Simulation summary

Within RPBE//rev-vdW-DF2, NH<sub>3</sub>(ad) → NH<sub>2</sub>(ad) + H(ad) on EtCp/Ir(111) (EtCp precoverage 1.9 × 10¹⁴ cm⁻²) (surface cell area 1.61 nm²) (remark: not checked against measurements) is found to have a reaction energy (each species adsorbed separately) of 0.26 eV.